Simulation summary

C-for-O substitution in the near-interface region of an a-Al2O3/bixbyite In2O3(001) stack, site in bixbyite In2O3, depth 6.2 Å, origin at interface 1 / TASK (remark: one site in one model; a metastable level in HSE06; includes a wider rearrangement of the stack; the same calculation in HSE06 missed its lab check) / transition level above valence band of bixbyite In2O3 (+3/+2): 1.61 eV